r²SCAN molecular dynamics predicts that the recoil ejection of Mo from the surface of initially clean Mo(110) with 4.8 N atoms added per nm² (surface-normal outward recoil, Er = 10.45 eV, Mo with 10 Mo-Mo / 2 Mo-N bonds to the surface, 0.94 Å below the topmost atom, lateral cell 0.84 nm², 0 K, one trajectory) has an instantaneous restoring force experienced by Mo at time 13.08 fs of 3.55 eV/Å, an instantaneous restoring force experienced by Mo at time 23.96 fs of 1.85 eV/Å, an instantaneous restoring force experienced by Mo at time 37.92 fs of 2.51 eV/Å, an instantaneous restoring force experienced by Mo at time 50.6 fs of 2.76 eV/Å, an instantaneous restoring force experienced by Mo at time 67.28 fs of 2.52 eV/Å and an instantaneous restoring force experienced by Mo at time 86.92 fs of 2.29 eV/Å.